Computed values

When gaseous CoCp(CO)(OH2) (name: aqua(carbonyl)(cyclopentadienyl)cobalt) is calculated with r²SCAN-D4//ωB97X-D3(BJ) (remark: not checked against measurements), the E(neutral) − E(anion) at the optimised anion geometry (weakly bound fragments) is 1.99 eV.
We ran CCSD(T)//ωB97X-D3(BJ) on gaseous CoF(CO)3 (name: tricarbonylfluorocobalt) (remark: not checked against measurements; spin-contaminated) and found that its E(neutral) − E(anion) at the anion's equilibrium geometry is 2.26 eV.
When gaseous MoF5(NiPr2) (name: (diisopropylamido)pentafluoromolybdenum) is calculated with B2GP-PLYP-D3(BJ)//ωB97X-D3(BJ) (remark: not checked against measurements; spin-contaminated), the E(neutral) − E(anion) at the anion's equilibrium geometry is 4.12 eV.
When gaseous SiF3(iPr-amd) (name: (N,N'-diisopropylacetamidinato)trifluorosilane) is calculated with r²SCAN-D4//ωB97X-D3(BJ) (remark: not checked against measurements; the ion is at best metastable), the E(neutral) − E(anion) at the anion's equilibrium geometry is 1.35 eV.
When gaseous CoCp(C2Me2) (name: (2-butyne)(cyclopentadienyl)cobalt) is calculated with PBE0-D3(BJ)//ωB97X-D3(BJ) (remark: not checked against measurements), the E(neutral) − E(anion) at the anion's equilibrium geometry is 0.69 eV.
We ran ωB97M-V//ωB97X-D3(BJ) on gaseous IrCp(vtms)(CO) (name: carbonyl(cyclopentadienyl)(vinyltrimethylsilane)iridium) (remark: not checked against measurements; the ion is at best metastable) and found that its E(neutral) − E(anion) at the anion's equilibrium geometry is 1.53 eV.
We ran PBE0-D3(BJ)//ωB97X-D3(BJ) on gaseous CrCp(CO)2(NO) (name: dicarbonyl(cyclopentadienyl)(nitrosyl)chromium) (remark: not checked against measurements) and found that its E(neutral) − E(anion) at the anion's equilibrium geometry is 1.64 eV.